DFT results

Task: estimate the r2SCAN result for Zr2CO (R-3m).
Answer: calculated E<sub>g</sub> 0.0 eV

Q: What does r2SCAN give for MgAu5 (P-62m)?
A: The proportion of the equilibrium crystal habit covered by {0001} faces is 18.1 %.

Q: What does r2SCAN give for the (001) surface plane of Y<sub>2</sub>Sc<sub>2</sub>Ga<sub>2</sub>O (I4/mmm, no. 139)?
A: The E<sub>vac</sub> − E<sub>F</sub> is 3.0 eV.

Q: What does HSE06 give for Zr<sub>7</sub>O<sub>11</sub>N<sub>2</sub> (P1, no. 1)?
A: The calculated minimum vertical gap between the valence and conduction bands is 4.60 eV and the calculated band gap in the presence of spin-orbit coupling is 4.54 eV.